Calculated properties

Within r2SCAN, a (11-23)-oriented PdSnTe surface (space group R3) is found to have a surface energy σ of 0.75 J/m2.
Ba12H5F19 (space group P-42m) was studied in HSE06, where its net spin moment equals 0.00 Bohr magnetons per atom.